First-principles data

At the r2SCAN+rVV10 level, the band of the bend of SiH bonded to three Si (8 modes per cell) on OH/H-terminated Si(100)-(2×1) (one of each per dimer, all OH on the same side of the dimer row) (supercell cross-section 1.2 nm²) (remark: not checked against measurements; this method's intensities are noisy on Si and Ge, and weak ones by twofold or more) shows an infrared intensity (per cell, field normal to the surface) of 3.7 km/mol.
At the DFT (PBEsol) level, the band of the antisymmetric C-H stretch of CH3 bonded to Si (4 modes per cell) at the reacting site after the step O-H* + SiMe2(NMe2)2 → O-SiMe2(NMe2)* + HNMe2 on Q³ α-cristobalite SiO2(101) surface (4.9 SiOH nm⁻²) (supercell cross-section 1.6 nm²) (remark: not checked against measurements; the product may have lower forms; rough, from few k-points) shows an infrared intensity (per cell, summed over both in-plane directions) of 10 km/mol.
According to DFT (PBEsol), the band of the rock of NH2 bonded to Si (the lower in wavenumber of 2 such; one mode per cell) at the reacting site after the step N-MoF5* + N2H4 → N-MoF4(NHNH2)* + HF (earlier: MoF6 binds at N-H and loses F as HF; one surface proton had also moved) on β-Si3N4(0001) with 6.0 NH2 and 6.0 NH per nm² (1.5 nm² cell) (remark: not checked against measurements; the product may have lower forms; less sure, as it couples to atoms that were held; rough, from few k-points) has an infrared intensity (per cell, summed over both in-plane directions) of 78 km/mol.
At the DFT (PBEsol) level, the band of the antisymmetric N-C stretch of CH3 bonded to N (mixed with the skeletal bend at Hf bonded to three N and O; 3 modes per cell) at the reacting site after the step O-H* + Hf(NMe2)4 → O-Hf(NMe2)3* + HNMe2 on OH/H-terminated Ge(100)-(2×1) (one of each per dimer, all OH on the same side of the dimer row) (supercell cross-section 1.3 nm²) (remark: not checked against measurements; the product may have lower forms; rough, from few k-points) shows an infrared intensity (per cell, summed over both in-plane directions) of 96 km/mol.